We ran PBE on BaSr2ZrTi2O9 in P-3m1, trigonal (remark: doubtful: it includes the strain energy of another functional's geometry) and found that its mixing energy relative to Ba3ZrTi2O9 and Sr3ZrTi2O9 in the P-3m1 structure is 4.637 meV atom⁻¹.